First-principles data

We ran GGA-PBE on tetragonal CsRbSnBr$_2$Cl$_4$ (I$\bar{4}$m2, No. 119) and found that its ΔE$_{mix}$ vs. F$\bar{4}$3m CsRbSnBr$_6$ and F$\bar{4}$3m CsRbSnCl$_6$ is 3.036 meV/atom.